Simulation summary

[PBEsol+DMFT] Ru2Pt2NiAl5 in P4/mmm, (110) surface, 8.6 Å film: largest paramagnetic-state d-shell local moment at long times = 0.095 μ_B, largest instantaneous d-shell moment m_inst = 1.413 μ_B, quasiparticle mass enhancement factor m*/m_b = 1.119
[PBEsol+DMFT] TaVRuAl in F-43m, (110) surface, 6.6 Å film: largest paramagnetic-state d-shell local moment at long times = 2.447 μ_B, largest instantaneous d-shell moment m_inst = 2.897 μ_B
[PBEsol+DMFT] Au6Mn2Pd3 in C2/m: largest paramagnetic-state d-shell local moment at long times = 3.973 μ_B, largest instantaneous d-shell moment m_inst = 4.055 μ_B
[PBEsol+DMFT] ilmenite-type zinc metatitanate, Cd on the Zn site, sublattice concentration 1/8: largest paramagnetic-state d-shell local moment at long times = 0.025 μ_B, largest instantaneous d-shell moment m_inst = 1.173 μ_B
[PBEsol+DMFT] V4CuTe8 in F-43m: largest paramagnetic-state d-shell local moment at long times = 1.556 μ_B, largest instantaneous d-shell moment m_inst = 2.353 μ_B, quasiparticle mass enhancement factor m*/m_b = 2.996
[PBEsol+DMFT] FeCo6P4 in P-6m2, neutral P vacancy (9-fold site), 33-atom cell (remark: not the ground state): largest paramagnetic-state d-shell local moment at long times = 2.449 μ_B, largest instantaneous d-shell moment m_inst = 2.664 μ_B
[PBEsol+DMFT] CN4V2W3 in P3m1: largest paramagnetic-state d-shell local moment at long times = 0.159 μ_B, largest instantaneous d-shell moment m_inst = 1.722 μ_B
[PBEsol+DMFT] CrPd6Pt in P4/mmm, Ga on the Pt site, sublattice concentration 1/4: largest paramagnetic-state d-shell local moment at long times = 4.297 μ_B, largest instantaneous d-shell moment m_inst = 4.391 μ_B
[PBEsol+DMFT] FeLuNO in P4/mmm, (110) slab, t_film = 9.2 Å: largest paramagnetic-state d-shell local moment at long times = 3.803 μ_B, largest instantaneous d-shell moment m_inst = 3.834 μ_B
[PBEsol+DMFT] Mn3Pt in Pm-3m, (311) slab, t_film = 5.4 Å: largest paramagnetic-state d-shell local moment at long times = 3.828 μ_B, largest instantaneous d-shell moment m_inst = 3.930 μ_B
[PBEsol+DMFT] gamma-manganese tetraphosphide, Ru on the Mn site (site 2 of 2), sublattice concentration 1/8: largest paramagnetic-state d-shell local moment at long times = 0.742 μ_B, largest instantaneous d-shell moment m_inst = 1.767 μ_B
[PBEsol+DMFT] full-Heusler AlCo2Mn, Ni on the Co site, doped with 12.5% nickel: largest paramagnetic-state d-shell local moment at long times = 3.241 μ_B, largest instantaneous d-shell moment m_inst = 3.462 μ_B
[PBEsol+DMFT] AlAu3Mn2 in P4mm, Cd on the Au site (next to 4 Al, 1 Au and 5 Mn), sublattice concentration 1/12: largest paramagnetic-state d-shell local moment at long times = 3.840 μ_B, largest instantaneous d-shell moment m_inst = 3.924 μ_B
[PBEsol+DMFT] AgNiPt4 in P4/mmm: largest paramagnetic-state d-shell local moment at long times = 0.367 μ_B, largest instantaneous d-shell moment m_inst = 1.073 μ_B, quasiparticle mass enhancement factor m*/m_b = 1.290
[PBEsol+DMFT] fluorite-type platinum dialuminide, vanadium on the Pt site, sublattice concentration 1/8: largest paramagnetic-state d-shell local moment at long times = 3.107 μ_B, largest instantaneous d-shell moment m_inst = 3.364 μ_B
[PBEsol+DMFT] AlN in F-43m, Pd substituting for Al, 1 in 27: largest paramagnetic-state d-shell local moment at long times = 1.008 μ_B, largest instantaneous d-shell moment m_inst = 1.359 μ_B